{"formula": "•Si≡Si_3 centre near the interface of Si(001)/SiO2/HfO2", "case": "0.4 Å into the Si from interface 1, the upper (001) face of Si against SiO2, total charge +1, reaction: Si-H + H on an anion → bare Si + H2", "xc": "r2SCAN + harmonic transition-state theory", "remark": "one path at one site in one model; the products have a lower arrangement; only H's modes are counted; no tunnelling; the same calculation in HSE06 missed its lab check", "factor by which the reverse reaction is faster with hydrogen than with deuterium at 125 °C": 2.7, "factor by which the reverse reaction is faster with hydrogen than with deuterium at 400 °C": 2.3}
{"formula": "a regular Si-O bond near the interface of SiO2 on Si(001)", "case": "0.7 Å into the amorphous SiO2 from interface 1, total charge 0, reaction: among the atoms of Si-O + H2O, a step that breaks O-H and forms Si-O and O-H", "xc": "r2SCAN + harmonic transition-state theory", "remark": "one path at one site in one model; a more direct path may be much lower; only H's modes are counted; no tunnelling; not checked against measurements", "factor by which the reverse reaction is faster with hydrogen than with deuterium at 125 °C": 3.3, "factor by which the reverse reaction is faster with hydrogen than with deuterium at 400 °C": 2.2}